Calculated properties

MgRuGa(100) slab in Amm2, 6.3-Å-thick slab | LDA | vacuum work function: 4.53 eV
ZrSnTe4(110) slab in Imma, 5.6-Å-thick slab | HSE06 | calculated band gap Eg: 0.00 eV
ordered Hf0.75Zr0.25S1.5Se0.5 in P3m1 | r2SCAN+D3(BJ) | lattice constant a: 3.669 Å | lattice parameter c: 23.81 Å
HfSn2S6 in P-31m, atomically thin sheet, thickness 1 layer | LDA | VBM depth below vacuum: 6.93 eV
Pd2Se3(0001) slab in R-3c, 10.9-Å-thick slab | OFR2 (remark: doubtful: it includes the strain energy of another functional's geometry) | specific surface energy: 0.21 J/m2
TlHCl2 in P21/m | rVV10 (remark: without LO-TO splitting) | highest Γ-point phonon frequency: 2347 cm-1
Sc2Pt2Se7 in Fd-3m | r2SCAN | ΔEf: -0.98 eV per atom
La5As4Sb in Immm, neutral Sb vacancy, 50-atom cell, from the pure elements | r2SCAN+SOC (remark: doubtful: it includes the strain energy of another functional's geometry) | formation energy E_f: 2.86 eV
YIrSi3 in I4mm, Ga substituting for Si (5-fold site), 1 of 15 replaced | PBEsol | substitutional energy: 0.35 eV
Cu3BiSe4(110) slab in Pmn21, 10.4-Å-thick slab | MS-PBEl | vacuum work function: 4.86 eV
ordered In0.4Ga0.2Al0.4As in Imm2, neutral Al-on-As antisite (site 1 of 5), 30-atom simulation cell | PBEsol (remark: doubtful: the moment doesn't fit the electron count, so bands are partly filled on this k-mesh) | cell spin magnetic moment: 0.793 μ_B | largest atomic spin magnetic moment: 0.114 μ_B
BaAgAlH6 in F-43m, neutral missing Al atom, 36-atom simulation cell | r2SCAN | density of states N(E) averaged over approximately EF ± 0.4 eV: 0.138 states/eV per atom
PdB11Si4 in P1, distant dopant pair | vdW-DF3-opt1 (remark: doubtful: it includes the strain energy of another functional's geometry) | energy of the pair relative to the two isolated defects: -1.848 eV
TiCoSi in P-62m | rMS-RPBEl (remark: doubtful: the average over energy may be far from the value at the Fermi level itself, and can even change the other way) | density of states N(E) averaged over approximately EF ± 0.4 eV: 0.638 states/eV per atom
SrSnHf2O6 in R3 | HSE06 | calculated largest Eg near the Fermi energy: 4.190 eV | calculated HOMO-LUMO energy gap ΔEHL: 4.190 eV
ZnSnGeO5 in C2/c | r2SCAN | electron band mass: 0.28 m₀